Calculations on the gas-phase dissociation InMe(NMe2)2 → In(NMe2)2 + CH3 with B2GP-PLYP-D3(BJ)//ωB97X-D3(BJ) (remark: not checked against measurements) yield a 0 K bond dissociation energy of 2.59 eV.